- Cu$_{2}$O(100) slab with 5.6 bridge-bonded OH per nm² (native Cu oxide model), reaction HfCl4 → HfCl3* + Cl* at a full inhibitor layer of acetylacetone (enol) (bound by Hacac + OH* → C5H7O2* + H2O; 2.8 per nm²), 1.43 nm² cell, gas at 10 Pa: transition-state theory on rev-vdW-DF2//r²SCAN+rVV10 (remark: not checked against measurements; from a constrained structure, not a true saddle; the top may be a constrained point on the way into the layer; with estimated vibrations) log10 k$_{fwd}$ (k$_{fwd}$ in s⁻¹, adsorbed reactant) at 250 °C 6.5
- gas-phase ion-pair formation e⁻ + Ta(NtBu)H2 → Ta(NtBu)H⁺ + H⁻ + e⁻: r²SCAN-D4//ωB97X-D3(BJ) (remark: not checked against measurements) minimum energy thermochemically required for the reaction at 0 K 9.16 eV
- CHCHCHCHCH adsorbed on Rh(111) precovered with 4.0 CO per nm², 1.01 nm² cell: RPBE//rev-vdW-DF2 (remark: the same calculation in rev-vdW-DF2 missed its lab check on clean surfaces) reaction energy of formation from gaseous CH$_{4}$ and gaseous H$_{2}$ 6.09 eV, ΔΔE_ads vs. clean surface (positive = weaker binding) 0.08 eV
- a-SiBCN containing 8 at.% H (Si$_{28}$B$_{24}$N$_{54}$C$_{8}$H$_{10}$ cell), reaction B-C + HF → B-F + H-C of one molecule with one B-C bond, at one 1.59 Å bond picked for a low transition state, with the attacked B bonded to 2 N and 1 C, and the leaving C to 3 B and 1 Si at angles of 99°, 116° and 126° to the bond: r²SCAN+rVV10 (remark: the glass is a bond-switching model; this glass's gap and easiest reactions may be those of defects) calculated E$_{g}$ (Γ point, unreacted cell without the molecule) 2.67 eV, calculated Γ-point electronic gap of the cell in the initial state (molecule in place, not yet reacted) 2.69 eV, calculated electronic gap of the cell at k = 0 in the transition state (TS) 2.74 eV, calculated product-state energy gap of the cell at the Gamma point 2.64 eV